Computed values

* ordered Mg₀.₄Cd₀.₆S (112̄0) (R3̄m, No. 166), 5.6 Å slab: r2SCAN (remark: doubtful) work function 4.8 eV
* HfNbSn intermetallic (I4/mmm, No. 139), (001)-oriented surface, 7.6 Å slab: PBEsol work function 4.0 eV